Computed values

[PET-MAD, by classical dynamics at 300 K] MgHf₅N₆ (#12), temperature: 1600: linear thermal expansion at 300 K in dynamics under a universal potential = 8.6 10⁻⁶/K
[PET-MAD, by classical dynamics at 300 K] Sc₂AsS (#166), temperature: 1800: linear thermal expansion at 300 K in dynamics under a universal potential = 13.0 10⁻⁶/K
[PET-MAD, by classical dynamics at 300 K] Sc₄Ga₂O (#139), temperature: 1200: linear thermal expansion at 300 K in dynamics under a universal potential = 8.3 10⁻⁶/K
[PET-MAD, by classical dynamics at 300 K] La₆As₅Se (#12), temperature: 1800: linear thermal expansion at 300 K in dynamics under a universal potential = 13.5 10⁻⁶/K